Calculated properties

r²SCAN run on MgZn6Ga6 [Immm, No. 71] finished: Bader volume averaged over Mg sites = 7.6 Å3, Bader volume averaged over Zn sites = 14.9 Å3, Bader volume averaged over Ga sites = 19.7 Å3
r²SCAN run on Y2PdGa [P21/m] finished: Bader volume averaged over Y sites = 17.1 Å3, Bader volume averaged over Pd sites = 29.8 Å3, Bader volume averaged over Ga sites = 28.4 Å3